{"formula": "hexagonal SiC", "sg": "P6_3mc", "case": "V on the Si sublattice at the C-terminated core of the Frank partial dislocation of vacancy character, 4H polytype, b = 1/4[0001], ξ along ⟨11-20⟩, faulted (0001) plane, lowest-energy core among those searched, 12.3 Å line length per defect", "xc": "DFT (r2SCAN)", "shortest bond length of V at the dislocation core in the 0 charge state [Å]": 1.92, "net atomic charge of V at the dislocation core from Löwdin population analysis, charge state 0 [e]": 1.09, "Hirshfeld magnetic moment of V at the dislocation core in charge state 0 [Bohr magnetons]": 1.03, "separation between the most favourable binding site and the centre of the dislocation core in charge state 0 [Å]": 2.4, "excess Voronoi volume of its most stable site in the clean dislocation core, for charge state 0 [%]": 10.4}